Calculated properties

FeB-type TiSi(010) surface in Pnma, no. 62, 5.4 Å slab | PBE (remark: doubtful: it includes the strain energy of another functional's geometry) | specific surface energy 1.92 J/m2
orthorhombic IrPtGeSi(010) surface in Pmc2_1, no. 26, 18.2 Å slab | PBEsol | specific surface energy 2.13 J/m2
orthorhombic ZrSSe(110) surface in Imma, no. 74, 8.0 Å slab | RPBE (remark: doubtful: it includes the strain energy of another functional's geometry) | specific surface energy 0.35 J/m2
cubic RuTe2(001) surface, 9.7 Å slab | PET-OMAD-S (machine-learned potential) | specific surface energy 0.97 J/m2
orthorhombic Hg2ZnTe3(010) surface in Imm2, no. 44, 20.0 Å slab | LDA | specific surface energy 0.27 J/m2
trigonal Sc2InN3(10-10) surface in P-3m1, no. 164, 5.6 Å slab | PBEsol (remark: doubtful: it includes the strain energy of another functional's geometry) | specific surface energy 2.82 J/m2
monoclinic Pt2Ni3(100) surface in C2/m, no. 12, 7.5 Å slab | MEAM (force field) | specific surface energy 2.02 J/m2
B2 WMo(110) surface, 4.4 Å slab | EAM (force field) | specific surface energy 2.37 J/m2
rock salt LaSe(110) surface in Fm-3m, no. 225, 8.5 Å slab | PBE (remark: doubtful: it includes the strain energy of another functional's geometry) | specific surface energy 0.94 J/m2
1T-IrTe2(10-10) surface, 6.8 Å slab | PET-MAD-S 1.6 (machine-learned potential) | specific surface energy 0.69 J/m2
tetragonal WMoGeSi3(110) surface in P4mm, no. 99, 6.8 Å slab | PET-MAD-S 1.6 (machine-learned potential) | specific surface energy 2.03 J/m2
rhombohedral CsKBr2(11-20) surface in R-3m, no. 166, 7.4 Å slab | PBE | specific surface energy 0.18 J/m2